First-principles data

Crystal & System & Functional & Remark & Local moment μ(HfCl$_{4}$) (within atomic spheres, t = 20.04 fs) [μB] & Local moment μ(HfCl$_{4}$) (within atomic spheres, t = 44.04 fs) [μB] & Local moment μ(HfCl$_{4}$) (within atomic spheres, t = 74.04 fs) [μB] & Local moment μ(HfCl$_{4}$) (within atomic spheres, t = 110.04 fs) [μB] & Local moment μ(HfCl$_{4}$) (within atomic spheres, t = 158.04 fs) [μB] & Local moment μ(HfCl$_{4}$) (within atomic spheres, t = 227.04 fs) [μB] \\
\hline
amorphous HfO2 with 6.7 OH per nm², then modified (OH replaced by Cl: 6.7 per nm²) & recoil ejection of HfCl4 from the surface, kick along the outward normal to the group HfCl4 as a whole with ligands that it shared with its neighbours, which has 2 Hf-O and 4 Cl-Hf bonds to the surface and whose Hf lies 2.37 Å below the highest atom, 1.19 nm² cell at 0 K, one trajectory after a recoil of 11.8 eV & r²SCAN molecular dynamics & a learned potential made the glass & 0.00 & 0.00 & 0.00 & 0.00 & 0.00 & 0.00 \\